Calculations on ordered SnPb3Se2.5Te0.5S (space group Pm) with PBE (remark: doubtful: it includes the strain energy of another functional's geometry) yield an E_mix (ref. Sn2Pb6Se5Te3 and Sn2Pb6Se5S3, both Pm) of 10.91 meV/atom.